DFT results

## gaseous SiI2(CH3)2, 10 Pa in 100 Pa of N2
unimolecular rate theory on ωB97M(2)//PBE0-D3(BJ) results
remark: the same calculation in ωB97M-V missed its lab check on main-group rates; faster routes may be missing
common logarithm of the upper bound to the total one-step unimolecular thermal decomposition rate in s⁻¹ at 100 °C: -27.9
common logarithm of the upper bound to the total one-step unimolecular thermal decomposition rate in s⁻¹ at 200 °C: -18.4
common logarithm of the upper bound to the total one-step unimolecular thermal decomposition rate in s⁻¹ at 300 °C: -12.2
common logarithm of the upper bound to the total one-step unimolecular thermal decomposition rate in s⁻¹ at 400 °C: -7.8
lower bound on the temperature at which the total one-step unimolecular decomposition rate reaches 0.01 s⁻¹: 605 °C

## H2O adsorbed on TiN(111), with a full layer of NH in the places of the next N, coverage 1.08 per nm², intact
RPA@PBEsol//r2SCAN+rVV10 results
remark: not checked against measurements; an idealized termination
electronic adsorption energy ΔE$_{ads}$, exothermic negative: -0.22 eV

## orthorhombic SrAuIn in Pnma, r2SCAN structure, axes b < a < c
r2SCAN + Boltzmann transport with a constant mean free path results
remark: not checked against measurements
orbital contribution to the transverse MR ratio (3-axis avg., B·λ = 100 T·nm): 2.8 %
orbital contribution to the transverse MR ratio (3-axis avg., B·λ = 1000 T·nm): 67 %
longitudinal orbital magnetoresistance Δρ/ρ at Bℓ = 100 T nm, averaged over three axes: 1.2 %
longitudinal orbital magnetoresistance Δρ/ρ at Bℓ = 1000 T nm, averaged over three axes: 21 %

## an interstitial O2 molecule in amorphous In-Zn oxide (In:Zn = 1:1)
HSE06 results
remark: a learned potential made the glass; not checked against measurements, and a related check on crystals missed
std. dev. of the (0/-2) CTL over sites bordering voids: 0.32 eV
std. dev. of the (-1/-2) CTL over sites bordering voids: 0.31 eV